DFT results

- CuTeSe (space group P2_13): RPBE (remark: on (100)) double layer's capacitance in RPBE 14.2 μF/cm², potential of zero charge in RPBE 0.04 V
- SnBeCu2Te4 (space group I-42m): HSE calculated band gap 0.3 eV
- (102) CdAg2SiTe4 surface (space group I-4): r2SCAN+rVV10 surface energy 0.4 J/m2
- Ag2Mg9Sr (space group I4_1/amd): r²SCAN formation energy -0.1 eV/atom
- MnPrGe (space group P4/nmm): r²SCAN energy of the cheapest swap of two unlike atoms 3.15 eV
- ilmenite SnMgO3: r2SCAN+rVV10 volume 11 Å³/atom
- (10-1) MoHfSb4 surface (space group Cm): r2SCAN+rVV10 surface energy 1.0 J/m2
- Co7Ge8NbTe8 (space group P1): HSE calculated band gap 0.7 eV
- CaGe4O9 (space group C2), neutral missing oxygen atom: r²SCAN change of the net moment by a vacancy 0.00 μB
- (11-20) GaCo4Ge3 surface (space group R3): r²SCAN adsorption energy of O by r2SCAN 0.238 eV
- ZrGeTe3 (space group Pnma): the study of doping limits (r2SCAN+rVV10, against HSE06's band edges) n-type doping limit below the conduction-band bottom -0.18 eV, p-type doping limit above the valence-band top -0.38 eV
- InHf24Si15 (space group Imm2), In in dilute solid solution: r²SCAN (remark: with the In on Hf) heat of solution of the dopant 0.61 eV, heat of solution of the dopant at saturation 0.65 eV, change of volume by one atom of the dopant -0.6 Å³, binding energy of the dopant with a vacancy 0.99 eV
- Sr5Ge2N6 (space group C2/c): HSE calculated band gap 2.5 eV
- Ga4Mg8Sr (space group I4/mmm): r²SCAN bulk modulus 46 GPa
- half-Heusler MgNiSb (space group F-43m): r2SCAN+rVV10 calculated band gap 0.0 eV
- (001) IrNi2Nb surface (space group Cmcm): the study of adsorption in the RPA (on RPBE's orbitals and structures) energy of CO on one atom less that at its best other site, in the RPA -0.25 eV